With r2SCAN, we obtain for Si1 Sr2 Zn1 [#38] a volume per atom of 29.7 Å3/atom. Calculations on Fe2OF2 [C2/c] with r²SCAN+U yield a volume per atom of 11.7 Å3/atom. Calculations on Ba3 Ge1 O5 [#140] with r2SCAN yield a volume per atom of 17.3 Å3/atom. With r2SCAN, we obtain for C6 Ti5 W1 [#12] a volume per atom of 10.1 Å3/atom. Calculations on Ni1 O9 Sr3 Ta2 [#164] with r²SCAN+U yield a volume per atom of 12.8 Å3/atom. Calculations on Cu6 Pd2 Pt1 [#12] with r2SCAN yield a volume per atom of 12.8 Å3/atom. With r²SCAN+rVV10, we obtain for As2 Mn1 Ra2 [#72] a volume per atom of 32.6 Å3/atom. With r2SCAN, we obtain for Mg1 Ni2 Ta1 [#123] a volume per atom of 13.9 Å3/atom.